DFT results

crystal; symmetry; system; functional; remark; result
Si3C; P-4m2; +0.8% biaxial strain in the (001) plane; PBEsol; doubtful; "ħω_p (directional average) 1.855 eV; c-axis unscreened plasma energy 1.508 eV; bulk resistivity × MFP, directional mean 67.27 10⁻¹⁶ Ω m²; (ρλ)_c 99.45 10⁻¹⁶ Ω m²"
sodium bifluoride (NaHF2); R-3m, no. 166; -; PBEsol; -; largest normal-mode wavenumber at the simulation cell's Brillouin-zone center 1640 cm-1
V4NiZn5O16; C2/m, no. 12; -; PBEsol; -; atomic volume 10.9 Å^3/atom
Zn2CaP; Cm, no. 8; lattice fixed to that of CaAu2P; HISS; -; calculated energy band gap 0.00 eV